DFT results

Formula & Space group & Method & Permittivity at 633 nm (ε1) & Permittivity at 633 nm (ε2) \\
\hline
monoclinic BiLa$_{4}$N$_{2}$Sb$_{2}$ & #12 & r²SCAN+rVV10 & 12 & 16 \\
tetragonal GaIr$_{4}$Zn$_{3}$ & #139 & r²SCAN & 0.83 & 7.5 \\
ZnSn & P63/mmc & r²SCAN & -25 & 15 \\
Pd8PtIn2 & C2/m & r²SCAN & -9.6 & 18 \\
tetragonal Cu$_{3}$La$_{2}$NiSn$_{4}$ & #115 & r²SCAN & -1.2 & 18 \\
tetragonal CaIn$_{2}$Sb & #119 & r²SCAN+rVV10 & -13 & 36 \\
tetragonal GaIrRuTa & #119 & r²SCAN & 21 & 20 \\
orthorhombic Al$_{10}$CaIr$_{2}$ & #63 & r²SCAN & 8.4 & 36 \\
TiCoRuGe & F-43m & r²SCAN & 16 & 12 \\
TiMnIr2 & P4/mmm & r²SCAN & 15 & 34 \\
ScRhPtAu & Pmmm & r²SCAN & 19 & 32 \\
CoPd2 & I4/mmm & r²SCAN & -13 & 22 \\
orthorhombic Mg$_{10}$SrZn$_{2}$ & #69 & r²SCAN & -25 & 17 \\
tetragonal Au$_{2}$CaZn$_{6}$ & #123 & r²SCAN & -19 & 16 \\
tetragonal Al$_{4}$La$_{2}$Pd$_{3}$Sn & #115 & r²SCAN & -0.15 & 19 \\
tetragonal MgPd$_{7}$Se$_{2}$ & #139 & r²SCAN & -6.4 & 23 \\
orthorhombic Al$_{2}$Au$_{2}$Ba$_{3}$ & #71 & r²SCAN & -7.8 & 14 \\
tetragonal AgCa$_{2}$Sn$_{4}$Zn$_{3}$ & #115 & r²SCAN & 3.8 & 23 \\
Mg3Pd12Te & P4/mmm & r²SCAN & -4.8 & 21 \\
tetragonal Au$_{4}$GaIn$_{3}$Sr$_{2}$ & #115 & r²SCAN & -16 & 16 \\
orthorhombic BCoFe & #69 & r²SCAN & -2.3 & 21 \\
Zr6P2N & C2/m & r²SCAN & 3.8 & 22 \\
hexagonal IrSnY & #189 & r²SCAN & 7.0 & 13 \\
trigonal As$_{2}$Cd$_{2}$Pb & #164 & r²SCAN+rVV10 & 13 & 24 \\
Ti3MnRu2Al3 & P-62m & r²SCAN & 17 & 30 \\
orthorhombic Cu$_{2}$Ga$_{3}$Y$_{2}$ & #63 & r²SCAN & 0.78 & 15 \\
orthorhombic GeSnTm & #63 & r²SCAN & -2.2 & 18 \\
tetragonal CuSb$_{5}$Ti$_{10}$ & #97 & r²SCAN & -0.12 & 14 \\
tetragonal GaIn$_{4}$Sr$_{2}$Zn$_{3}$ & #115 & r²SCAN & -6.3 & 21 \\
tetragonal S$_{2}$SrY & #123 & r²SCAN & -0.90 & 1.3 \\
monoclinic BiCa$_{8}$Pt$_{2}$ & #12 & r²SCAN & -4.7 & 10 \\
monoclinic NiSi$_{2}$Zn$_{2}$ & #12 & r²SCAN & 11 & 31 \\